DFT results

| Formula | Space group | System | Functional | Result |
|---|---|---|---|---|
| CCo2 | Pnnm | (001)-oriented surface, 7.1-Å-thick slab | LDA | average distance from each atom to its closest neighbor 1.832 Å; geometric slab thickness excluding atomic radii 5.676 Å; minimum interatomic distance 1.788 Å |
| Ge4ScTa | F222 | (110)-oriented surface, 8.8-Å-thick slab | GGA-PBEsol | average distance from each atom to its closest neighbor 2.573 Å; geometric slab thickness excluding atomic radii 8.136 Å; minimum interatomic distance 2.483 Å |
| zinc blende BP | - | (110)-oriented surface, 8.0-Å-thick slab | GGA-PBEsol | average distance from each atom to its closest neighbor 1.921 Å; geometric slab thickness excluding atomic radii 6.695 Å; minimum interatomic distance 1.893 Å |
| HfZrO4 | Pmmn | (010) surface, 5.4 Å film | GGA-PBE | average distance from each atom to its closest neighbor 2.067 Å; geometric slab thickness excluding atomic radii 3.944 Å; minimum interatomic distance 2.039 Å |
| Mo2W | Fmmm | (001)-oriented surface, 13.3-Å-thick slab | GGA-PBEsol | average distance from each atom to its closest neighbor 2.669 Å; geometric slab thickness excluding atomic radii 10.94 Å; minimum interatomic distance 2.645 Å |
| CHf2NZr | R3m | (11-20)-oriented surface, 9.7-Å-thick slab | r²SCAN | average distance from each atom to its closest neighbor 2.152 Å; geometric slab thickness excluding atomic radii 8.097 Å; minimum interatomic distance 2.013 Å |
| InSb | - | (100) slab, thickness ≈ 12 Å, P substituted for the outermost Sb | GGA-PBEsol | average distance from each atom to its closest neighbor 2.807 Å; separation of the outermost nuclei along the surface normal 7.906 Å; shortest interatomic distance between a substituted site and the remainder of the film 2.653 Å |
| CsRb | Pm-3m | (110)-oriented surface, 8.1-Å-thick slab | GGA-PBE | average distance from each atom to its closest neighbor 5.083 Å; geometric slab thickness excluding atomic radii 4.976 Å; minimum interatomic distance 5.083 Å |
| NbP2 | C2/m | (100)-oriented surface, 7.7-Å-thick slab | GGA-PBEsol | average distance from each atom to its closest neighbor 2.382 Å; geometric slab thickness excluding atomic radii 6.176 Å; minimum interatomic distance 2.177 Å |
| As4Br4NbTaV2 | - | 2D sheet | GGA-PBEsol | average distance from each atom to its closest neighbor 2.518 Å; separation of the outermost nuclei along the surface normal 3.404 Å; a-axis length 6.756 Å; lattice constant b 11.67 Å; average distance from Nb to its 6 nearest neighbors 2.614 Å; average distance from Ta to its 6 nearest neighbors 2.599 Å |
| Hg2STe | R3m | (11-20)-oriented surface, 4.4-Å-thick slab | GGA-PBEsol | average distance from each atom to its closest neighbor 2.549 Å; geometric slab thickness excluding atomic radii 3.025 Å; minimum interatomic distance 2.471 Å |
| S3SeW2 | Pm | 2D sheet, 1L | PBE+D3(BJ) | average distance from each atom to its closest neighbor 2.429 Å; separation of the outermost nuclei along the surface normal 3.312 Å; a-axis length 3.190 Å; lattice constant b 5.519 Å |